When Cd3ZnTe4 (I-42m) is calculated with r2SCAN+rVV10, the percent a-axis strain at 1% volumetric strain is 0.33 and the Δc/c (%) per 1% ΔV/V is 0.33.

When orthorhombic copper disulfide (Pnnm, no. 58) is calculated with r²SCAN, the percent a-axis strain at 1% volumetric strain is 0.23, the relative change in lattice constant b (%) for a volume expansion of 1% is 0.36 and the Δc/c (%) per 1% ΔV/V is 0.42.

When monoclinic barium dititanate (C2/m, no. 12) is calculated with r²SCAN, the percent a-axis strain at 1% volumetric strain is 0.23, the relative change in lattice constant b (%) for a volume expansion of 1% is 0.14 and the Δc/c (%) per 1% ΔV/V is 0.62.

We ran r²SCAN on triclinic CeHf7O16 (P1, no. 1) and found that its percent a-axis strain at 1% volumetric strain is 0.30, its relative change in lattice constant b (%) for a volume expansion of 1% is 0.32 and its Δc/c (%) per 1% ΔV/V is 0.34.

We ran r2SCAN+rVV10 on orthorhombic vanadium(V) oxide (Pnma, no. 62) and found that its percent a-axis strain at 1% volumetric strain is 0.26, its relative change in lattice constant b (%) for a volume expansion of 1% is 0.05 and its Δc/c (%) per 1% ΔV/V is 0.69.

When Sr2GeS4 (P21/m) is calculated with r2SCAN+rVV10, the percent a-axis strain at 1% volumetric strain is 0.33, the relative change in lattice constant b (%) for a volume expansion of 1% is 0.39 and the Δc/c (%) per 1% ΔV/V is 0.26.

When ilmenite-type CuVO3 (R-3, no. 148) is calculated with r²SCAN, the percent a-axis strain at 1% volumetric strain is 0.23 and the Δc/c (%) per 1% ΔV/V is 0.53.

We ran r²SCAN on Ca2MgAsP (Cmc21) and found that its percent a-axis strain at 1% volumetric strain is 0.23, its relative change in lattice constant b (%) for a volume expansion of 1% is 0.32 and its Δc/c (%) per 1% ΔV/V is 0.45.

We ran r2SCAN+rVV10 on tetragonal BaSr3Sb2O (I4mm, no. 107) and found that its percent a-axis strain at 1% volumetric strain is 0.27 and its Δc/c (%) per 1% ΔV/V is 0.46.

When orthorhombic CaNb2O4 (Pbcm, no. 57) is calculated with r²SCAN, the percent a-axis strain at 1% volumetric strain is 0.27, the relative change in lattice constant b (%) for a volume expansion of 1% is 0.44 and the Δc/c (%) per 1% ΔV/V is 0.29.

We ran r²SCAN on trigonal Mg3Nb6O11 (P-3m1, no. 164) and found that its percent a-axis strain at 1% volumetric strain is 0.33 and its Δc/c (%) per 1% ΔV/V is 0.35.

We ran r²SCAN on orthorhombic LuY7O12 (I2_12_12_1, no. 24) and found that its percent a-axis strain at 1% volumetric strain is 0.34, its relative change in lattice constant b (%) for a volume expansion of 1% is 0.33 and its Δc/c (%) per 1% ΔV/V is 0.33.

We ran r²SCAN on La3YO6 (R-3) and found that its percent a-axis strain at 1% volumetric strain is 0.29 and its Δc/c (%) per 1% ΔV/V is 0.42.

We ran r2SCAN+U on triclinic Sc2V3O8 (P-1, no. 2) and found that its percent a-axis strain at 1% volumetric strain is 0.38, its relative change in lattice constant b (%) for a volume expansion of 1% is 0.35 and its Δc/c (%) per 1% ΔV/V is 0.27.

When trigonal Ba3TiSn2O9 (P-3m1, no. 164) is calculated with r²SCAN, the percent a-axis strain at 1% volumetric strain is 0.33 and the Δc/c (%) per 1% ΔV/V is 0.33.

When Li3N (P6/mmm) is calculated with r²SCAN, the percent a-axis strain at 1% volumetric strain is 0.33 and the Δc/c (%) per 1% ΔV/V is 0.34.